V4CrRh in P4/nmm / r2SCAN / formation energy per atom: -0.21 eV atom⁻¹